First-principles data

Within PBE, D023 HfAl3 (I4/mmm) is found to have a V/N of 17.2 A^3/atom. Within PET-OMat-S (machine-learned potential), Cu1 Nb1 (Pm-3m) is found to have an elastic constant C11 of 135.0 GPa, an elastic constant C12 of 170.9 GPa and an elastic constant C44 of 61.49 GPa. Within PBE, δ-WN (+1.5% uniaxial strain parallel to [11-20]) is found to have an a of 2.874 Å, a c of 2.888 Å, a density of 15.77 g/cm3, an average nearest-neighbor distance ⟨d_NN⟩ of 2.197 Å, a minimum distance from W to its nearest neighbors of 2.197 Å and a distance from W to its farthest first-shell neighbor of 2.209 Å. Experiment gives unstrained WN (delta, hexagonal, P-6m2) a = 2.893, c = 2.826 Å. Experiment gives unstrained WN (hexagonal, P-6m2) a density of 15940 kg/m³. Hg2 S1 Se1 (P3m1) (under biaxial strain of -2.25% in the (0001) plane, other dimensions fixed) was studied in PBE0, where its theoretical band gap E_g equals 0.69 eV.